Calculations on Bi incorporated on the Se sublattice in TaSeTe (space group #160) (doped with 25% bismuth) with LDA yield an electronic DOS in a window of about ±0.4 eV centered on the Fermi energy of 0.703 states/eV per atom.
Calculations on the (11-20) surface of GeSiCSn (space group R3m) (7.4 Å film) with PBEsol yield an electron affinity of 4.4 eV.
With PET-OMat-S (machine-learned potential), we obtain for Sb incorporated on the Si sublattice (site 2 of 2) in α-Si3N4 (1 out of 12) a substitution energy E_sub of 6.3 eV.
With PBE+D3(BJ), we obtain for a sheet of BiSbS3 (space group #8) (3 ML) (remark: doubtful) a valence band maximum below the vacuum level of 6.1 eV.
Calculations on a (100)-oriented TiNiGeV surface (space group #31) (6.3 Å thick layer) with PBEsol yield an electronic DOS in a window of about ±0.2 eV centered on the Fermi energy of 1.117 states/eV per atom, a spin polarization near the Fermi level of 17.57 % and a highest spin moment of any atom of 1.508 μB.
With CHGNet 0.3.0 (machine-learned potential), we obtain for a (11-20)-oriented CdZnO2 surface (space group #160) (5.1 Å thick layer) a γ_surf of 0.5 J/m2.
With PBE+D3(BJ), we obtain for Ti2Cl3I3 (space group Pm) an electronic DOS in a window of about ±0.4 eV centered on the Fermi energy of 0.518 states/eV per atom and a highest spin moment of any atom of 0.100 μB.
Calculations on a (100)-oriented SnSiO4 surface (space group #31) (7.5 Å thick layer) with HSE06+D3(BJ) (remark: doubtful: the cell's symmetry or starting geometry may have kept it from a lower structure) yield an electron affinity of 5.8 eV.